Computed values

Compound  observed  Functional  Remark  Result
orthorhombic Ca2Sn (100) with a hexagonal Ti2AlC (0001) overlayer  -  r2SCAN+rVV10 with HSE06 band edges  this method failed a lab check: a barrier's change between two metals on one substrate  Ec − EF at the interface -0.05 eV; EF − Ev at the interface 0.43 eV
SiGe (100)–CaSi interface  -  r2SCAN with HSE06 band edges  -  Ec − EF at the interface 0.71 eV; EF − Ev at the interface 0.33 eV
InAlAs2 (110)–LaB6 interface  -  r2SCAN with HSE06 band edges  this method failed its lab check  Ec − EF at the interface 0.82 eV; EF − Ev at the interface 0.54 eV
hexagonal ZnO (11-20) with a CsCl-type LiTl (100) overlayer  -  r2SCAN+rVV10 with HSE06 band edges  this method failed a lab check: a barrier's change between two metals on one substrate  Ec − EF at the interface -0.17 eV; EF − Ev at the interface 2.69 eV
BaO-terminated BaTiO3 (001)–Pt3Sn (111) interface  -  r2SCAN+rVV10 with HSE06 band edges  the interface didn't stay intact  Ec − EF at the interface 1.87 eV
MoB on β-Ga2O3(010)  -  r2SCAN with HSE06 band edges  this method failed its lab check  Ec − EF at the interface 0.46 eV; EF − Ev at the interface 3.73 eV
orthorhombic TlAgTe (001) with a fcc Au (111) overlayer  -  r2SCAN+rVV10 with HSE06 band edges  this method failed a lab check: a barrier's change between two metals on one substrate  Ec − EF at the interface 0.37 eV; EF − Ev at the interface 0.50 eV
3C-SiC (110)–Nb5Te4 interface  -  r2SCAN with HSE06 band edges  this method failed its lab check  Ec − EF at the interface 0.55 eV; EF − Ev at the interface 1.68 eV
cubic Ge (100) with a body-centered tetragonal In (101) overlayer  In on Ge: Schottky barrier for electrons 0.64 eV (300 K)  r2SCAN+rVV10 with HSE06 band edges  this method failed a lab check: a barrier's change between two metals on one substrate  Ec − EF at the interface 0.71 eV; EF − Ev at the interface -0.04 eV
cubic Lu2O3 (110) with a fluorite-type PrH2 (111) overlayer  -  r2SCAN+rVV10 with HSE06 band edges  this method failed a lab check: a barrier's change between two metals on one substrate; 4f levels left out  Ec − EF at the interface 1.23 eV; EF − Ev at the interface 4.48 eV
Si (110)–MoSi2 interface, with interfacial Sc  -  r2SCAN with HSE06 band edges  this method failed its lab check  Ec − EF at the interface 0.45 eV; EF − Ev at the interface 0.67 eV
Ge (100)–Cd interface  -  r2SCAN with HSE06 band edges  -  Ec − EF at the interface 0.71 eV; EF − Ev at the interface -0.06 eV
SiO2 (101) [P41212] with a tetragonal Ta2Ni (110) overlayer  -  r2SCAN+rVV10 with HSE06 band edges  this method failed a lab check: a barrier's change between two metals on one substrate  Ec − EF at the interface 2.10 eV; EF − Ev at the interface 5.46 eV
perovskite YScO3 (110) with a tetragonal MoO2 (100) overlayer  -  r2SCAN+rVV10 with HSE06 band edges  this method failed a lab check: a barrier's change between two metals on one substrate  Ec − EF at the interface 3.22 eV; EF − Ev at the interface 3.08 eV
monolayer WS2 on RhTe2  -  r2SCAN+rVV10 with HSE06 band edges  this method failed a lab check: a barrier's change between two contacts, against spectra  Ec − EF at the interface 1.069 eV; EF − Ev at the interface 0.997 eV
rock-salt MgO (100) with a fcc Al (100) overlayer  -  r2SCAN+rVV10 with HSE06 band edges  this method failed a lab check: a barrier's change between two metals on one substrate  Ec − EF at the interface 3.49 eV; EF − Ev at the interface 3.21 eV